Simulation summary

Task: estimate the HSE12 result for the (11-20) surface of BaSnO3 (R-3) (11.4 Å film).
Answer: ionization potential 6.84 eV
In the lab, BaSnO3 (Pm-3m) shows an ionisation energy of 7.01 eV.

Task: estimate the DFT-PBEsol result for the (11-20) surface of BeZn2Se2Te (P3m1, #156) (9.9 Å film).
Answer: ionization potential 5.55 eV

Task: estimate the LAK result for the (1 0 0) surface of K2HOBr (P21/m, #11) (19.0 Å film).
Answer: ionization potential 4.77 eV

Task: estimate the DFT-r2SCAN result for the (0 1 0) surface of BeHg5Te6 (Cm, #8) (13.5 Å film).
Answer: ionization potential 5.13 eV

Task: estimate the DFT (LDA) result for the (11-20) surface of KGeO6I (P312) (10.1 Å film).
Answer: ionization potential 6.83 eV

Task: estimate the HLE17 result for a 2D sheet of Mg3Sn5O8 (Cmm2, #35) (1 layer) (remark: doubtful).
Answer: ionization potential 5.95 eV

Task: estimate the HSE12 result for the (001) surface of K2OsBr6 (C2/m) (17.8 Å film).
Answer: ionization potential 6.31 eV

Q: What does DFT-PBEsol give for the (11-20) surface of Pb2CdSTe2 (P-3m1, #164) (4.3 Å film)?
A: The ionization potential is 4.99 eV.

Task: estimate the HISS result for the (1 0 0) surface of RbLiZnO2 (C2/m, #12) (14.3 Å film).
Answer: ionization potential 4.17 eV

Task: estimate the DFT-HSE06 result for the (11-20) surface of InAl3PAs3 (R3m, #160) (6.1 Å film).
Answer: ionization potential 5.81 eV

Task: estimate the DFT-r2SCAN result for the (1 1 0) surface of ZnGaBi (F-43m, #216) (9.3 Å film).
Answer: ionization potential 4.14 eV

Q: What does DFT-PBEsol give for a film, in (110) orientation, of Pb3SnSe4 (about 12 Å thick ({100} on the underlying cubic axes), with Cd for the outermost Sn)?
A: The ionization potential is 4.27 eV.